Calculated properties

optB88-vdW//rev-vdW-DF2 run on reaction Ni(CH2CHCH2)(Cp)* → Ni(Cp)* + CH2CHCH2* on Ni-terminated δ-Ni2Si(100) (axes b < a < c) (remark: the same calculation in rev-vdW-DF2 missed its lab check; the saddle is mainly another motion than the bond's breaking) finished: activation barrier relative to the adsorbed reactant = 0.14 eV, transition-state energy referenced to the vapor-phase reactant = -2.96 eV
CCSD(T) with measured sublimation enthalpies run on reaction 4 Zn(C2H5)2(g) + MoBr4(g) → Mo(s) + 4 Zn(C2H5)Br(g) + 4 C2H4(g) + 2 H2(g) finished: 298 K reaction enthalpy = -1.73 eV